First-principles data

* LiIn3As2S2 (#115): r2SCAN meta-GGA calculated min. direct gap 0.786 eV
* Si2CSn (#25), at p = 4.5 GPa: rev-vdW-DF2 (remark: doubtful: the average over energy may be far from the value at the Fermi level itself, and can even change the other way) near-Fermi-level density of states (DOS, window half-width ≈ 0.2 eV) 0.410 states/eV per atom
* Se (#221), at p = 1.5 GPa: HSE12s calculated energy band gap 0.00 eV; vs experimental value: Se (grey (trigonal), P3121) at ambient pressure: band gap = 1.8 eV
* C4H9NO4Se (#7), at p = 3 GPa: r2SCAN+D3(BJ)-ATM volume 8.6 Å³ per atom
* Sc3CoPt2 (#123), +1.5% (001) biaxial strain: DFT-LDA (remark: doubtful) spin polarization ratio near the Fermi energy -3.86 %, largest local spin magnetic moment μ_spin 0.190 μB
* Hf4C2AsS (P-6m2): MACE-MPA-0 (machine-learned potential) enthalpy of formation -1.19 eV atom⁻¹
* CsGeSbBr6 (#149): r2SCAN meta-GGA enthalpy of formation -1.08 eV atom⁻¹
* CrNi6Pb (#123): DFT-LDA magnetic moment per atom 0.22 μ_B/atom
* NbMoCo10 (#148): r2SCAN meta-GGA near-Fermi-level density of states (DOS, window half-width ≈ 0.4 eV) 0.973 states/eV per atom, spin polarization ratio near the Fermi energy -49.46 %, largest local spin magnetic moment μ_spin 1.561 μB
* Cs2H2Te (#15), under biaxial strain of +2% in the (010) plane, other dimensions fixed: DFT-LDA (remark: doubtful) hole eff. mass (directional harmonic avg.) 2.442 m0
* CoRh3Sb4S4 (#146): evGW@r2SCAN calculated energy band gap 1.58 eV
* AuIn2SnBi (#156): r2SCAN meta-GGA volume 27.4 Å³ per atom
* Ge2H8NO2P (#14): HSE06+D3 volume 12.4 Å³ per atom
* Hg3CdSe2Te2 (R3m), on the lattice of Hg3ZnSe2Te2: BEEF-vdW calculated energy band gap 0.00 eV
* TiPtPb (#216), lattice fixed to that of HfPtPb: vdW-DF3-opt2 G_VRH 37.41 GPa, VRH Young's modulus 98.80 GPa, C11 135.1 GPa, C12 70.11 GPa, C44 41.11 GPa
* stannite Cu2CdSnTe4: r2SCAN meta-GGA volume 30.3 Å³ per atom